Relaxed structures from a DFT study of an O vacancy near the interface of amorphous Y2O3 on amorphous SiO2

They can include metastable forms and reference structures, such as a clean host or a free molecule. Learned potentials proposed many of the starting structures, and made any amorphous part.

A periodic cell (O129Si35Y40), relaxed in HSE06:
204
Lattice="11 0 0 0 11 0 0 0 24.2653" pbc="T T T"
Y 1.214 0.949 0.005
Si 1.236 5.88 0.169
Y 9.054 6.683 0.435
O 10.406 2.281 0.542
O 10.773 5.281 0.536
Y 7.309 9.64 0.498
Si 4.271 0.885 0.627
O 1.301 7.421 0.7
O 6.964 7.546 0.654
O 8.718 0.267 1.023
O 2.383 5.145 1.044
O 5.664 0.26 1.092
O 5.52 4.559 1.224
Y 5.144 6.668 1.154
O 9.157 8.572 1.463
O 3.273 1.598 1.72
O 7.936 3.057 1.693
O 3.847 8.359 1.689
O 0.786 0.087 1.906
Y 3.758 3.741 2.108
Y 10.051 3.945 2.288
O 8.618 5.816 2.338
O 6.871 9.644 2.628
Y 7.144 1.085 2.664
Y 2.089 7.068 2.818
Y 10.155 9.989 2.79
O 5.554 2.671 3.119
Y 6.925 4.42 3.212
Y 7.655 7.717 3.152
O 5.89 6.447 3.282
Y 1.858 1.1 3.464
O 0.438 2.849 3.586
Y 4.815 9.438 3.618
O 3.313 5.205 3.656
O 0.75 8.627 3.724
O 0.525 5.765 3.809
O 8.881 0.507 3.97
O 8.78 3.784 4.356
O 3.323 10.76 4.383
O 6.063 0.356 4.49
O 3.391 7.938 4.453
O 9.049 8.755 4.458
O 2.945 2.551 4.883
Y 1.665 4.348 5.025
Y 10.472 7.228 4.993
Y 9.942 2.033 5.158
Y 5.081 2.176 5.188
Y 4.57 6.211 5.174
O 6.321 8.38 5.242
O 0.686 0.366 5.258
O 5.993 4.328 5.382
Y 1.993 9.384 5.398
Y 7.602 10.235 5.397
O 9.225 6.197 6.4
O 0.477 3.044 6.548
Y 7.931 4.454 6.52
O 2.914 5.505 6.502
O 8.16 2.173 6.581
O 0.676 7.993 6.652
Y 2.084 1.446 6.761
O 4.29 1.519 7.177
O 4.176 8.178 7.399
O 6.588 10.436 7.438
Y 6.387 7.993 7.481
O 2.168 10.375 7.505
O 6.703 5.877 7.967
Y 2.326 7.035 7.976
Y 0.057 9.851 8.224
O 8.887 8.753 8.347
Y 7.556 1.192 8.359
Y 9.911 6.682 8.405
Y 4.328 10.276 8.388
Y 10.958 3.325 8.637
O 9.067 4.484 8.624
O 0.852 5.347 8.754
O 2.102 2.212 8.936
Y 4.27 2.879 8.852
O 0.536 8.074 9.217
O 6.479 2.91 9.36
O 5.854 8.755 9.527
Y 7.245 4.938 9.846
O 4.59 1.063 9.908
O 2.765 7.019 10.277
Y 7.831 9.074 10.283
O 3.191 9.736 10.339
O 0.626 10.669 10.261
O 7.774 0.254 10.435
O 8.592 6.851 10.38
O 3.61 4.159 10.622
Y 1.645 5.243 10.739
Y 2.518 0.797 10.807
O 0.193 3.437 10.933
O 5.51 5.975 11.076
Y 4.562 8.058 11.145
Y 1.302 8.64 11.095
Y 9.873 0.703 11.155
Y 6.145 1.581 11.485
O 10.972 6.503 11.532
O 9.754 9.441 11.633
Si 4.665 4.754 11.736
Si 9.389 6.387 11.724
O 8.739 4.888 11.892
O 8.289 2.281 12.082
O 5.675 3.593 12.136
O 0.843 1.447 12.376
O 6.423 9.059 12.37
O 4.114 0.939 12.546
Si 0.488 3 12.472
O 3.045 8.404 12.807
Si 8.716 3.581 12.905
O 3.695 5.44 12.932
O 1.653 4.043 12.969
O 8.927 7.332 12.98
Si 9.532 8.838 13.113
O 10.227 3.318 13.427
O 6.224 0.259 13.84
O 0.016 8.706 13.765
Si 6.876 9.721 13.77
O 8.519 9.859 13.848
Si 2.394 5.194 13.867
Si 4.567 0.484 14.002
O 1.351 6.438 14.022
O 7.831 4.023 14.157
Si 3.446 8.615 14.341
O 4.084 10.062 14.547
Si 0.848 7.773 14.816
O 4.455 7.471 14.923
O 4.093 1.528 15.142
O 6.571 8.888 15.128
O 6.82 6.271 15.189
O 2.134 8.587 15.291
O 2.689 4.75 15.374
Si 7.35 4.783 15.479
Si 5.904 7.513 15.655
O 0.089 4.229 15.968
O 6.12 3.936 16.072
O 10.96 7.523 16.126
Si 1.64 4.132 16.443
O 1.968 2.567 16.471
O 8.59 4.808 16.534
Si 3.344 1.745 16.556
O 9.384 2.299 16.841
Si 9.831 3.848 16.92
O 2.865 0.393 17.285
O 6.878 1.685 17.297
O 5.784 7.469 17.287
O 4.366 2.619 17.445
Si 5.915 3.007 17.359
O 9.084 8.486 17.64
Si 10.58 7.894 17.651
Si 8.394 1.561 17.892
O 1.733 4.922 17.857
O 4.174 9.329 17.98
O 8.941 0.071 18.124
O 6.795 9.702 18.1
Si 5.581 8.672 18.361
O 0.523 8.949 18.436
O 10.347 4.05 18.452
O 10.666 6.551 18.501
Si 8.341 9.63 18.498
Si 3.44 10.632 18.573
O 6.343 3.846 18.677
Si 0.435 5.18 18.822
O 4.483 0.644 19.27
O 8.375 2.311 19.329
O 2.388 10.146 19.691
Si 7.168 3.208 19.919
Si 1.1 9.21 19.933
O 5.606 8.424 19.966
O 8.49 9.261 20.076
O 0.89 5.221 20.354
Si 5.005 1.124 20.713
O 6.153 2.254 20.722
O 1.382 7.813 20.723
O 0.059 10.06 20.842
O 7.735 4.375 20.853
O 3.288 6.04 21.043
Si 1.709 6.298 21.244
O 8.381 6.894 21.33
O 5.663 10.813 21.349
Si 5.475 9.201 21.415
O 3.767 1.773 21.507
Si 8.305 8.498 21.469
O 5.877 6.083 21.634
Si 7.425 5.651 21.789
Si 4.384 5.782 22.206
O 4.194 8.834 22.21
O 6.913 8.88 22.225
Si 10.697 10.03 22.426
O 4.423 4.169 22.511
O 9.445 8.944 22.564
Si 3.666 2.755 22.793
O 1.317 6.059 22.785
O 10.199 0.457 23.04
O 8.031 1.886 23.333
O 7.774 5.26 23.31
O 1.004 9.771 23.28
O 2.232 2.716 23.419
O 4.046 6.601 23.528
O 4.761 2.163 23.922
Y 2.875 8.721 23.925
Y 6.807 3.411 24.122
O 3.295 10.897 24.115
Si 9.263 1.344 24.168

A periodic cell (O129Si35Y40, charge -1, net moment 1 μB), relaxed in HSE06:
204
Lattice="11 0 0 0 11 0 0 0 24.2653" pbc="T T T"
Y 1.239 0.945 0.006
Si 1.254 5.857 0.184
Y 9.061 6.656 0.44
O 10.428 2.267 0.541
O 10.787 5.265 0.542
Y 7.325 9.62 0.489
Si 4.296 0.884 0.604
O 6.975 7.523 0.616
O 1.328 7.399 0.708
O 8.738 0.251 0.996
O 2.401 5.105 1.038
O 5.7 0.282 1.064
O 5.518 4.538 1.23
Y 5.161 6.655 1.166
O 9.173 8.554 1.449
O 3.291 1.608 1.681
O 7.948 3.034 1.679
O 3.867 8.349 1.682
O 0.822 0.08 1.898
Y 3.772 3.734 2.17
Y 10.056 3.918 2.311
O 8.617 5.797 2.332
O 6.871 9.614 2.59
Y 7.18 1.057 2.676
Y 2.121 7.091 2.832
Y 10.188 9.977 2.776
O 5.581 2.64 3.117
Y 6.938 4.402 3.211
Y 7.675 7.703 3.158
O 5.907 6.439 3.282
Y 1.889 1.112 3.46
O 0.459 2.847 3.593
O 3.319 5.245 3.66
O 0.797 8.654 3.728
Y 4.887 9.444 3.675
O 0.538 5.788 3.805
O 8.928 0.486 3.941
O 8.789 3.746 4.323
O 9.081 8.737 4.422
O 3.399 10.799 4.387
O 6.153 0.332 4.513
O 3.431 7.958 4.456
O 2.991 2.595 4.825
Y 1.658 4.358 5.013
Y 10.515 7.257 5.01
O 0.776 0.396 5.239
Y 9.934 1.985 5.211
Y 5.128 2.142 5.19
Y 4.584 6.217 5.193
O 6.367 8.354 5.26
O 5.991 4.333 5.351
Y 2.053 9.421 5.404
Y 7.713 10.207 5.47
O 9.261 6.186 6.38
O 0.477 3.063 6.548
Y 7.914 4.48 6.512
O 2.896 5.527 6.496
O 8.114 2.28 6.59
O 0.715 8.062 6.636
Y 2.109 1.509 6.747
O 4.287 1.585 7.165
O 4.117 8.219 7.394
O 6.508 10.469 7.443
Y 6.409 7.989 7.519
O 2.173 10.449 7.511
O 6.639 5.828 7.968
Y 2.288 7.054 7.959
Y 0.094 9.972 8.148
Y 7.644 1.15 8.324
O 8.528 8.534 8.325
Y 9.833 6.691 8.417
Y 4.345 10.288 8.385
Y 10.926 3.327 8.646
O 9.043 4.517 8.637
O 0.822 5.368 8.761
O 2.095 2.257 8.931
Y 4.28 2.9 8.858
O 0.401 8.144 9.18
O 6.483 2.875 9.406
O 5.785 8.771 9.552
O 4.551 1.076 9.904
Y 7.227 4.919 9.857
O 0.595 10.712 10.232
O 2.695 7.054 10.258
Y 7.765 9.038 10.32
O 7.756 0.226 10.438
O 8.556 6.83 10.433
O 3.14 9.751 10.352
O 3.596 4.181 10.631
Y 1.62 5.253 10.729
Y 2.496 0.815 10.79
O 0.187 3.457 10.954
Y 1.221 8.672 11.046
Y 9.842 0.728 11.14
O 5.483 6.002 11.075
Y 4.489 8.073 11.144
Y 6.144 1.601 11.433
O 10.957 6.512 11.547
O 9.757 9.415 11.631
Si 4.656 4.773 11.738
Si 9.377 6.377 11.758
O 8.741 4.875 11.935
O 8.272 2.268 12.109
O 5.678 3.621 12.131
O 0.861 1.454 12.382
O 6.383 9.047 12.395
O 4.123 0.951 12.54
Si 0.491 3 12.482
O 3.002 8.408 12.822
Si 8.716 3.561 12.929
O 3.691 5.453 12.946
O 1.647 4.049 12.989
O 8.927 7.325 13.019
Si 9.526 8.838 13.118
O 10.227 3.291 13.447
O -0.001 8.723 13.798
Si 6.861 9.721 13.778
O 8.503 9.86 13.839
O 6.219 0.256 13.868
Si 2.387 5.204 13.871
Si 4.565 0.491 13.994
O 1.339 6.442 14.036
O 7.837 3.997 14.192
Si 3.428 8.626 14.344
O 4.066 10.074 14.546
Si 0.843 7.779 14.824
O 4.445 7.483 14.926
O 4.082 1.533 15.139
O 6.57 8.887 15.143
O 6.809 6.265 15.186
O 2.127 8.591 15.313
O 2.684 4.761 15.384
Si 7.343 4.781 15.49
Si 5.896 7.511 15.649
O 0.08 4.239 15.978
O 6.107 3.944 16.086
O 10.966 7.505 16.14
Si 1.634 4.141 16.445
O 1.959 2.575 16.476
Si 3.334 1.747 16.551
O 8.576 4.812 16.556
O 9.382 2.303 16.841
Si 9.824 3.854 16.928
O 2.855 0.396 17.286
O 6.875 1.685 17.295
O 5.782 7.456 17.285
O 4.357 2.614 17.448
Si 5.905 3.004 17.363
O 9.091 8.487 17.637
Si 10.585 7.888 17.657
Si 8.391 1.561 17.886
O 1.727 4.926 17.864
O 4.177 9.327 17.957
O 8.936 0.07 18.12
O 6.798 9.693 18.094
Si 5.58 8.665 18.351
O 0.532 8.942 18.438
O 10.344 4.05 18.46
O 10.657 6.551 18.52
Si 8.342 9.625 18.494
Si 3.447 10.627 18.561
O 6.33 3.835 18.686
Si 0.432 5.179 18.833
O 4.504 0.629 19.25
O 8.377 2.311 19.322
O 2.404 10.134 19.686
Si 7.17 3.202 19.921
Si 1.113 9.2 19.934
O 5.598 8.419 19.954
O 8.493 9.251 20.07
O 0.893 5.215 20.362
Si 5.009 1.115 20.7
O 6.169 2.233 20.721
O 1.387 7.803 20.721
O 7.739 4.376 20.84
O 0.075 10.055 20.839
O 3.294 6.039 21.042
Si 1.715 6.29 21.255
O 8.388 6.886 21.339
O 5.649 10.801 21.348
Si 5.47 9.188 21.408
O 3.764 1.78 21.463
Si 8.31 8.492 21.467
O 5.883 6.081 21.628
Si 7.429 5.641 21.793
Si 4.392 5.778 22.206
O 4.189 8.811 22.197
O 6.912 8.875 22.209
Si 10.712 10.026 22.425
O 4.426 4.163 22.488
O 9.449 8.949 22.554
Si 3.668 2.749 22.764
O 1.327 6.049 22.793
O 10.225 0.458 23.025
O 8.065 1.895 23.31
O 7.776 5.231 23.306
O 1.015 9.751 23.28
O 2.229 2.701 23.372
O 4.059 6.59 23.532
O 4.774 2.143 23.869
Y 2.893 8.707 23.941
Y 6.809 3.381 24.134
O 3.321 10.883 24.102
Si 9.283 1.341 24.157

A periodic cell (O129Si35Y40, charge -2), relaxed in HSE06:
204
Lattice="11 0 0 0 11 0 0 0 24.2653" pbc="T T T"
Y 1.272 0.954 0.008
Si 1.28 5.828 0.19
Si 4.346 0.921 0.547
O 10.802 5.257 0.548
Y 9.082 6.666 0.485
Y 7.351 9.637 0.479
O 10.48 2.27 0.563
O 7 7.523 0.594
O 1.341 7.38 0.689
O 8.761 0.271 0.985
O 5.783 0.378 0.978
O 2.422 5.082 1.059
Y 5.177 6.657 1.153
O 5.536 4.531 1.254
O 9.18 8.585 1.447
O 3.364 1.639 1.646
O 7.993 3.072 1.694
O 3.861 8.334 1.671
O 0.89 0.062 1.89
Y 3.836 3.73 2.292
Y 10.126 3.954 2.371
O 8.67 5.851 2.41
O 6.815 9.628 2.54
Y 7.181 1.072 2.685
Y 2.131 7.066 2.823
Y 10.224 9.995 2.78
O 5.654 2.666 3.2
Y 6.981 4.445 3.228
O 5.898 6.479 3.244
Y 7.649 7.753 3.169
Y 1.984 1.117 3.438
O 0.508 2.817 3.591
O 3.317 5.283 3.686
O 0.76 8.596 3.686
Y 4.885 9.443 3.733
O 0.523 5.699 3.759
O 8.932 0.496 3.91
O 8.815 3.704 4.394
O 9.081 8.765 4.411
O 3.366 10.751 4.419
O 6.152 0.303 4.504
O 3.392 7.964 4.452
O 3.069 2.612 4.81
Y 10.464 7.185 4.936
Y 1.71 4.342 5.036
O 0.784 0.391 5.129
Y 10.026 1.918 5.168
Y 4.594 6.271 5.214
Y 5.353 2.176 5.348
O 6.005 4.508 5.29
O 6.355 8.341 5.25
Y 1.965 9.391 5.383
Y 7.755 10.233 5.488
O 9.161 6.248 6.349
O 0.5 3.034 6.531
Y 7.844 4.495 6.513
O 2.939 5.493 6.523
O 7.307 2.34 6.571
O 0.703 7.898 6.557
Y 2.136 1.471 6.705
O 4.264 1.516 7.184
O 4.122 8.2 7.375
Y 6.423 8.005 7.514
O 2.082 10.418 7.482
O 6.473 10.403 7.465
Y 2.276 7.041 7.932
O 6.627 5.835 7.985
Y 10.978 10.061 8.188
Y 7.634 1.115 8.291
O 8.556 8.576 8.345
Y 9.849 6.701 8.354
Y 4.318 10.264 8.372
Y 10.925 3.268 8.646
O 9.035 4.474 8.559
O 0.804 5.354 8.751
O 2.082 2.224 8.916
Y 4.278 2.866 8.862
O 0.395 8.167 9.12
O 6.429 2.9 9.536
O 5.774 8.723 9.565
Y 7.244 4.916 9.837
O 4.529 1.045 9.907
O 2.689 7.034 10.236
Y 7.749 9.028 10.332
O 3.124 9.723 10.34
O 0.57 10.707 10.265
O 8.583 6.813 10.407
O 7.719 0.205 10.461
O 3.592 4.14 10.649
Y 1.623 5.229 10.703
Y 2.479 0.792 10.794
O 0.194 3.455 10.961
Y 1.204 8.656 10.995
O 5.495 5.939 11.096
Y 4.474 8.027 11.14
Y 9.803 0.739 11.168
Y 6.123 1.61 11.431
O 10.976 6.51 11.54
O 9.741 9.386 11.625
Si 9.395 6.368 11.738
Si 4.643 4.73 11.769
O 8.757 4.865 11.923
O 8.246 2.27 12.132
O 5.59 3.569 12.281
O 0.879 1.452 12.397
O 6.357 9.008 12.416
O 4.092 0.909 12.545
Si 0.498 2.992 12.485
O 3.001 8.401 12.83
Si 8.72 3.562 12.928
O 3.656 5.488 12.926
O 1.642 4.044 13.007
O 8.932 7.301 13.008
Si 9.512 8.822 13.113
O 10.227 3.276 13.447
O 10.97 8.726 13.827
Si 6.842 9.704 13.782
O 8.482 9.834 13.838
O 6.202 0.237 13.878
Si 2.37 5.217 13.863
Si 4.549 0.473 13.997
O 1.31 6.44 14.043
O 7.861 4.024 14.196
Si 3.419 8.618 14.351
O 4.051 10.066 14.578
Si 0.827 7.779 14.83
O 4.433 7.475 14.947
O 4.076 1.526 15.144
O 6.808 6.269 15.203
O 6.557 8.887 15.163
O 2.115 8.582 15.318
O 2.686 4.78 15.378
Si 7.349 4.788 15.493
Si 5.886 7.51 15.662
O 0.083 4.245 15.974
O 6.116 3.941 16.084
O 10.968 7.49 16.158
Si 1.639 4.159 16.438
O 1.969 2.595 16.488
Si 3.336 1.752 16.554
O 8.578 4.814 16.569
O 9.393 2.306 16.844
Si 9.831 3.859 16.927
O 2.845 0.409 17.3
O 6.885 1.69 17.304
O 5.784 7.453 17.301
Si 5.913 3.007 17.365
O 4.366 2.612 17.451
O 9.097 8.499 17.637
Si 10.586 7.89 17.667
Si 8.401 1.572 17.894
O 1.728 4.956 17.852
O 4.181 9.33 17.939
O 8.94 0.08 18.134
O 6.803 9.699 18.092
Si 5.582 8.674 18.351
O 0.537 8.944 18.445
O 10.36 4.054 18.457
O 10.646 6.558 18.542
Si 8.346 9.633 18.497
Si 3.453 10.624 18.557
O 6.336 3.845 18.685
Si 0.438 5.192 18.832
O 4.53 0.61 19.238
O 8.391 2.335 19.322
O 2.419 10.122 19.687
Si 7.177 3.217 19.924
Si 1.116 9.206 19.942
O 5.595 8.443 19.955
O 8.5 9.252 20.069
O 0.913 5.217 20.356
Si 5.013 1.123 20.687
O 6.183 2.23 20.707
O 1.359 7.809 20.74
O 7.736 4.394 20.845
O 0.086 10.08 20.836
O 3.304 6.099 21.018
Si 1.721 6.296 21.259
O 3.754 1.809 21.403
O 8.397 6.897 21.354
Si 5.471 9.203 21.415
O 5.639 10.818 21.363
Si 8.32 8.503 21.474
O 5.893 6.105 21.635
Si 7.434 5.654 21.813
Si 4.39 5.807 22.189
O 4.196 8.811 22.201
O 6.92 8.896 22.204
O 4.394 4.191 22.424
Si 10.73 10.046 22.426
O 9.462 8.974 22.549
Si 3.661 2.772 22.715
O 1.349 6.006 22.791
O 10.256 0.479 23.026
O 8.13 1.948 23.301
O 2.223 2.699 23.32
O 7.784 5.236 23.32
O 1.035 9.758 23.272
O 4.053 6.595 23.525
O 4.79 2.169 23.785
Y 2.904 8.711 23.958
O 3.367 10.893 24.087
Si 9.323 1.369 24.168
Y 6.838 3.378 24.165

A periodic cell (O129Si35Y40, charge -2), relaxed in HSE06:
204
Lattice="11 0 0 0 11 0 0 0 24.2653" pbc="T T T"
Y 1.267 0.901 0.01
Si 1.284 5.78 0.208
O 10.437 2.211 0.528
Y 9.062 6.57 0.456
Y 7.328 9.539 0.505
Si 4.315 0.825 0.605
O 10.805 5.21 0.555
O 6.972 7.44 0.644
O 1.391 7.32 0.744
O 8.751 0.184 0.951
O 2.423 4.964 0.995
O 5.716 0.222 1.077
Y 5.154 6.581 1.234
O 5.51 4.467 1.26
O 9.199 8.479 1.435
O 3.294 1.56 1.656
O 7.968 2.965 1.665
O 3.9 8.327 1.693
O 0.847 0.047 1.895
Y 3.759 3.677 2.258
Y 10.038 3.811 2.288
O 8.631 5.703 2.337
O 6.916 9.543 2.594
Y 7.257 1.001 2.679
Y 10.218 9.93 2.758
Y 2.161 7.161 2.887
O 5.615 2.546 3.086
Y 7.721 7.624 3.171
Y 6.945 4.309 3.253
O 5.967 6.363 3.318
Y 1.886 1.099 3.475
O 0.481 2.844 3.568
O 3.361 5.329 3.623
Y 4.976 9.451 3.728
O 0.878 8.731 3.788
O 9.016 0.447 3.91
O 0.587 5.864 3.857
O 8.743 3.604 4.343
O 9.134 8.686 4.385
O 6.28 0.281 4.525
O 3.505 8.001 4.487
O 3.541 10.905 4.457
O 3.035 2.681 4.615
Y 1.683 4.39 4.992
Y 5.046 1.975 5.103
Y 10.597 7.314 5.084
Y 4.64 6.197 5.205
O 0.884 0.437 5.292
Y 9.983 1.954 5.293
O 6.385 8.291 5.279
O 6.004 4.23 5.372
Y 2.174 9.481 5.495
Y 7.835 10.137 5.494
O 9.273 6.238 6.401
O 0.568 3.127 6.51
O 2.929 5.557 6.487
Y 7.904 4.581 6.586
O 0.796 8.155 6.661
Y 2.121 1.601 6.818
O 4.28 1.69 7.136
O 8.815 2.688 7.091
O 4.045 8.34 7.381
O 6.482 10.541 7.414
Y 6.339 8.041 7.54
O 2.209 10.56 7.569
O 6.51 5.865 7.957
Y 2.279 7.086 7.956
Y 0.119 10.11 8.157
Y 7.814 1.13 8.282
O 8.4 8.547 8.336
Y 4.37 10.387 8.408
Y 10.643 3.377 8.506
Y 9.796 6.803 8.476
O 0.751 5.426 8.67
Y 4.312 2.993 8.829
O 8.973 4.772 8.784
O 2.144 2.324 8.96
O 0.353 8.247 9.181
O 6.511 2.941 9.355
O 5.741 8.859 9.566
O 4.557 1.158 9.888
Y 7.148 5.006 9.909
O 2.644 7.089 10.255
Y 7.726 9.108 10.341
O 0.616 10.773 10.275
O 7.763 0.298 10.395
O 3.132 9.819 10.384
O 8.485 6.941 10.513
O 3.579 4.266 10.612
Y 1.54 5.237 10.608
Y 2.496 0.903 10.777
O 0.092 3.463 10.911
Y 1.2 8.725 11.04
Y 9.87 0.807 11.12
O 5.428 6.123 11.074
Y 4.439 8.156 11.143
Y 6.173 1.687 11.345
O 10.925 6.535 11.501
O 9.736 9.466 11.647
Si 4.631 4.864 11.714
Si 9.352 6.438 11.784
O 5.726 3.743 12.017
O 8.698 4.945 11.977
O 8.267 2.321 12.097
O 0.905 1.538 12.391
Si 0.463 3.064 12.439
O 6.396 9.113 12.422
O 4.205 1.02 12.541
O 2.988 8.431 12.845
Si 8.704 3.605 12.926
O 1.608 4.148 12.903
O 3.716 5.473 12.981
O 8.977 7.367 13.084
Si 9.54 8.896 13.138
O 10.219 3.344 13.439
Si 2.365 5.248 13.832
O 0.025 8.798 13.807
Si 6.881 9.759 13.815
O 8.52 9.895 13.892
O 6.252 0.287 13.957
Si 4.605 0.532 13.996
O 1.337 6.494 14.034
O 7.819 3.979 14.21
Si 3.434 8.663 14.354
O 4.074 10.113 14.527
Si 0.855 7.832 14.821
O 4.446 7.515 14.94
O 4.084 1.555 15.15
O 6.8 6.257 15.184
O 6.589 8.887 15.162
O 2.644 4.749 15.336
O 2.14 8.628 15.337
Si 7.331 4.775 15.499
Si 5.902 7.515 15.647
O 0.064 4.229 15.968
O 6.094 3.947 16.111
O 10.974 7.528 16.133
Si 1.621 4.139 16.42
O 1.958 2.576 16.49
Si 3.333 1.748 16.559
O 8.564 4.799 16.571
O 9.384 2.288 16.836
Si 9.817 3.843 16.926
O 2.86 0.392 17.293
O 6.876 1.678 17.301
O 5.796 7.437 17.286
Si 5.902 2.994 17.38
O 4.353 2.604 17.473
O 9.102 8.479 17.645
Si 10.596 7.883 17.654
O 1.726 4.933 17.836
Si 8.395 1.547 17.882
O 4.184 9.306 17.939
O 8.934 0.055 18.128
O 6.801 9.677 18.105
Si 5.585 8.643 18.348
O 0.553 8.922 18.443
O 10.354 4.038 18.454
O 10.66 6.54 18.51
Si 8.345 9.609 18.503
Si 3.462 10.606 18.552
O 6.329 3.812 18.71
Si 0.441 5.172 18.822
O 4.54 0.588 19.237
O 8.4 2.304 19.313
O 2.428 10.107 19.685
Si 7.186 3.171 19.928
O 5.595 8.385 19.947
Si 1.142 9.166 19.939
O 8.495 9.22 20.076
O 0.906 5.196 20.351
Si 5.033 1.073 20.692
O 6.211 2.17 20.717
O 1.422 7.765 20.716
O 7.754 4.344 20.845
O 0.101 10.01 20.846
O 3.307 5.982 21.072
Si 1.73 6.252 21.27
O 8.395 6.847 21.35
O 3.788 1.762 21.428
Si 5.466 9.14 21.41
O 5.641 10.753 21.356
Si 8.314 8.454 21.472
O 5.892 6.042 21.634
Si 7.435 5.6 21.806
Si 4.41 5.731 22.235
O 4.184 8.749 22.186
O 6.91 8.827 22.209
Si 10.729 9.978 22.431
O 4.456 4.115 22.509
O 9.455 8.915 22.55
Si 3.688 2.697 22.756
O 1.329 6.02 22.806
O 10.248 0.422 23.001
O 8.082 1.873 23.289
O 2.235 2.635 23.323
O 7.777 5.173 23.312
O 1.02 9.687 23.298
O 4.09 6.545 23.561
O 4.793 2.064 23.841
Y 2.919 8.647 23.959
Si 9.292 1.292 24.129
O 3.344 10.822 24.095
Y 6.794 3.325 24.157
